DFT results

r²SCAN predicts that a neutral Pd-on-Ta antisite in Ta2PdC (R-3m) (28-atom cell, from the pure elements) has a formation energy E$_f$ of 1.76 eV.